DFT results

Calculations on a free-standing 2D crystal of MoWTe4 (under an in-plane biaxial strain of +1.6%) with HSE06@PBE (remark: doubtful: the k-points may have missed a band edge, or a crossing of bands) yield a theoretical Eg^dir of 1.357 eV.
With PBE, we obtain for Y2MgTe4 (space group #187) a theoretical Eg^dir of 1.117 eV.
Calculations on Y3Sc2In3N8 (space group Pm) (-1.5% uniaxial strain along [010]) with HSEsol yield a theoretical Eg^dir of 2.363 eV.
With r2SCAN, we obtain for ZnCdO2 (space group #115) a theoretical Eg^dir of 0.370 eV.
With PBE+D3, we obtain for GaIn3P2As2 (space group #8) (ε_biax = -0.8% in the (010) plane) (remark: doubtful: the gap is so narrow that the bands may be crossed or inverted) a theoretical Eg^dir of 0.072 eV.
With HSE06@PBE, we obtain for CdSnCs2I6 (space group #83) (lattice fixed to that of Cs2SnGeI6) a theoretical Eg^dir of 2.054 eV.
Calculations on Sc5AlN6 (space group C2/m) (-1.5% biaxial strain in the (001) plane) with PBEsol (remark: doubtful: the gap is so narrow that the bands may be crossed or inverted) yield a theoretical Eg^dir of 0.777 eV.
Calculations on FeAsS (space group P21/c) with HSE06 yield a theoretical Eg^dir of 1.739 eV. As measured, it has a band gap of 0.78 eV.
With PBEsol, we obtain for Ca2TiZrO6 (space group P4/mmm) (at 4 GPa) a theoretical Eg^dir of 2.532 eV.
Calculations on HgCd2Te3 (space group #156) (under +2.25% shear between [1-100] and [11-20]) with PBE0 yield a theoretical Eg^dir of 1.345 eV.
With TASK, we obtain for Ge2SbS2I3 (space group #63) (at p = 0.5 GPa) a theoretical Eg^dir of 1.408 eV.
With PBE0, we obtain for La2Cl3Br3 (space group Pm) a theoretical Eg^dir of 5.743 eV.
Calculations on a free-standing 2D crystal of PtSSe (under an in-plane biaxial strain of +1.2%) with PBEsol yield a theoretical Eg^dir of 1.539 eV.
Calculations on a free-standing 2D crystal of BAs with HSEsol yield a theoretical Eg^dir of 1.163 eV.
Calculations on Sn3MgO4 (space group #8) ([001] axis strained uniaxially by +2.4%) with PBE+D3(BJ) yield a theoretical Eg^dir of 1.427 eV.
With HSE06@PBE, we obtain for NaRbHI (space group #99) ([001] axis strained uniaxially by +2%) a theoretical Eg^dir of 4.593 eV.